First-principles data

crystal; space group; case; theory; density of states within about 0.2 eV of the Fermi level [states/eV per atom]
AlV4Mo5; P4/mmm; on the lattice of AlNb4Mo5; DFT (LDA); 1.220